{"compound": "NbV4C4", "space_group": "I4/m", "method": "r2SCAN", "theoretical density [g/cm^3]": 6.15, "energy relative to competing phases [meV atom⁻¹]": 76, "atomisation energy per atom [eV/atom]": 6.76, "D(E_F) [per eV per atom]": 0.69}